Calculated properties

Ho3Ni6In2 [Im-3m] by r2SCAN meta-GGA -> r2SCAN electron-phonon resistivity at 300 K in the lowest-resistivity direction 89.01 uOhm cm
Hg3Tl3S [P2_1/m] by r2SCAN meta-GGA -> r2SCAN electron-phonon resistivity at 300 K in the lowest-resistivity direction 53.54 uOhm cm
TbNiIn2 [Cmcm] by r2SCAN meta-GGA -> r2SCAN electron-phonon resistivity at 300 K in the lowest-resistivity direction 18.16 uOhm cm
Cu3In2 [P-3m1] by r2SCAN meta-GGA -> r2SCAN electron-phonon resistivity at 300 K in the lowest-resistivity direction 6.14 uOhm cm, r2SCAN electrical resistivity anisotropy ratio (max/min) 1.21, phonon-limited resistivity at 77 K from the Ziman formula (r2SCAN) 1.30 uOhm cm, phonon-limited (1/ρ)(dρ/dT) at T = 300 K from r2SCAN 0.348 % per K, Drude relaxation time at 300 K (r2SCAN) 15.6 fs, plasma energy ħω_p (r2SCAN) 6.94 eV
ZnAl4 [R-3m] by r2SCAN meta-GGA -> r2SCAN electron-phonon resistivity at 300 K in the lowest-resistivity direction 3.30 uOhm cm, r2SCAN electrical resistivity anisotropy ratio (max/min) 1.05, phonon-limited resistivity at 77 K from the Ziman formula (r2SCAN) 0.39 uOhm cm, phonon-limited (1/ρ)(dρ/dT) at T = 300 K from r2SCAN 0.388 % per K, Drude relaxation time at 300 K (r2SCAN) 12.2 fs, plasma energy ħω_p (r2SCAN) 10.94 eV
AlTi4N3 [P63/mmc] by r2SCAN meta-GGA -> r2SCAN electron-phonon resistivity at 300 K in the lowest-resistivity direction 43.95 uOhm cm
ScMg2Ni [I4/mmm] by r2SCAN meta-GGA -> r2SCAN electron-phonon resistivity at 300 K in the lowest-resistivity direction 16.68 uOhm cm
ScHf5N6 [C2/m] by r2SCAN meta-GGA -> r2SCAN electron-phonon resistivity at 300 K in the lowest-resistivity direction 14.58 uOhm cm
YSc2O4 [Cmcm] by r2SCAN meta-GGA -> r2SCAN electron-phonon resistivity at 300 K in the lowest-resistivity direction 25.93 uOhm cm
Sc4TaN5 [C2/m] by r2SCAN meta-GGA -> r2SCAN electron-phonon resistivity at 300 K in the lowest-resistivity direction 15.91 uOhm cm, r2SCAN electrical resistivity anisotropy ratio (max/min) 1.32, phonon-limited resistivity at 77 K from the Ziman formula (r2SCAN) 2.10 uOhm cm, phonon-limited (1/ρ)(dρ/dT) at T = 300 K from r2SCAN 0.441 % per K, Drude relaxation time at 300 K (r2SCAN) 10.3 fs, plasma energy ħω_p (r2SCAN) 5.00 eV
Cu3GeSe4 [I-42m] by r2SCAN meta-GGA -> r2SCAN electron-phonon resistivity at 300 K in the lowest-resistivity direction 29.51 uOhm cm, r2SCAN electrical resistivity anisotropy ratio (max/min) 1.04, phonon-limited resistivity at 77 K from the Ziman formula (r2SCAN) 5.21 uOhm cm, phonon-limited (1/ρ)(dρ/dT) at T = 300 K from r2SCAN 0.358 % per K, Drude relaxation time at 300 K (r2SCAN) 17.9 fs, plasma energy ħω_p (r2SCAN) 3.02 eV
Sc5Hf3N8 [R-3m] by r2SCAN meta-GGA -> r2SCAN electron-phonon resistivity at 300 K in the lowest-resistivity direction 10.10 uOhm cm
Dy4Se3 [R-3m] by r2SCAN meta-GGA -> r2SCAN electron-phonon resistivity at 300 K in the lowest-resistivity direction 68.10 uOhm cm
PrNd6Se8 [Fm-3m] by r2SCAN meta-GGA -> r2SCAN electron-phonon resistivity at 300 K in the lowest-resistivity direction 43.20 uOhm cm
Sc2RuZn3 [R-3m] by r2SCAN meta-GGA -> r2SCAN electron-phonon resistivity at 300 K in the lowest-resistivity direction 21.54 uOhm cm, r2SCAN electrical resistivity anisotropy ratio (max/min) 1.62, phonon-limited resistivity at 77 K from the Ziman formula (r2SCAN) 4.02 uOhm cm, phonon-limited (1/ρ)(dρ/dT) at T = 300 K from r2SCAN 0.359 % per K, Drude relaxation time at 300 K (r2SCAN) 9.4 fs, plasma energy ħω_p (r2SCAN) 4.59 eV
Li3Al2 [R-3m] by r2SCAN meta-GGA -> r2SCAN electron-phonon resistivity at 300 K in the lowest-resistivity direction 9.79 uOhm cm